Calculated properties

1. bare Si(100), with buckled dimers (p(2×2)), band of the C-H stretch of CH2 bonded to C and N (the higher in wavenumber of 2 such; 2 modes per cell) at the reacting site after the step Hf(NEtMe)4 → Hf(NEtMe)3* + NEtMe*, 1.2 nm² cell: rev-vdW-DF2 (remark: the product may have lower forms) harmonic vibrational frequency (intensity-weighted average) 2944 1/cm
2. beta-silicon nitride (P6_3/m), B–vacancy complex (B(Si)–v(N)), charge +2, Cs symmetry, local vibrational mode: the only one, mainly a stretch of N-B: PBEsol at r²SCAN's lattice (remark: may lie within the host's longitudinal optical band) harm. freq. 1178 1/cm
3. α-cristobalite SiO2(101) surface with 4.9 single silanol groups per nm², gain peak (mostly the O-H stretch of OH bonded to Ru and Si) in the infrared difference spectrum (after less before, reacting groups only, field normal to the surface, 20 cm-1 line width) of the step O-H* + Ru(EtCp)(dmpd) → O-Ru(EtCp)* + Hdmpd (dmpd = 2,4-dimethylpentadienyl), A_cell = 1.6 nm²: r²SCAN+rVV10 (remark: such values missed their lab check in r2SCAN+rVV10; the product may have lower forms) harm. freq. 3794 1/cm
4. hydroxylated m-HfO2(-111) with 2.3 terminal and 2.3 bridging OH groups per nm², band of the bend of OH bonded to two Hf (the lower in wavenumber of 2 such; one mode per cell) at the reacting site after the step O-H* + SiMe2(NMe2)2 → O-SiMe2(NMe2)* + HNMe2, A_cell = 1.3 nm²: r²SCAN+rVV10 (remark: such values missed their lab check in r2SCAN+rVV10; the product may have lower forms) harm. freq. 723 1/cm, harmonic vibrational frequency upon H-to-D isotopic substitution 531 1/cm
5. sapphire (alumina), C–Ga complex (C(O)–Ga(Al)), charge +2, C1 symmetry, local vibrational mode: the only one: RPBE at r²SCAN's lattice (remark: its lab check passed, but had no case like this) harm. freq. 925 1/cm